Within HSE06, In2AlP2As (Cm) is found to have a computed VBM–CBM gap of 1.6 eV.
Within PBEsol, trigonal In₂TaTi₃ (P3̄m1) is found to have an electronic density of states near the Fermi level (within about 0.2 eV) of 0.736 states/eV per atom, a G_VRH of 53.61 GPa, a Hill-averaged Young's modulus of 141.5 GPa, a stiffness matrix element C11 of 207.7 GPa, a stiffness matrix element C12 of 119.0 GPa and a stiffness matrix element C13 of 71.26 GPa.
Within r²SCAN0, tetragonal CdHg₃Te₄ (I4̄2m) is found to have a computed VBM–CBM gap of 1.0 eV.
Within r2SCAN, orthorhombic Nb₃Ti (Immm) (remark: without LO-TO splitting) is found to have a highest-frequency Γ mode without LO–TO splitting of 219 1/cm.
Within PBEsol, monoclinic CaLi₂Te₄Th (P2/m) (remark: without LO-TO splitting) is found to have a highest-frequency Γ mode without LO–TO splitting of 238 1/cm.
Within HSEsol, tetragonal Al₄AsS₃ (I4/mmm) is found to have an electronic density of states near the Fermi level (within about 0.2 eV) of 0.294 states/eV per atom.
In the lab, SiS2 (Ibam) shows a formation enthalpy of -250.6 kJ/mol (298 K). orthorhombic SiS2 (Ibam) was studied in PET-OMat-S+D3(BJ) (machine-learned potential), where its heat of formation equals -0.8 eV per atom.
tetragonal Mg₂SeTe (I4̄2d) was studied in GLLB-SC, where its computed VBM–CBM gap equals 4.5 eV.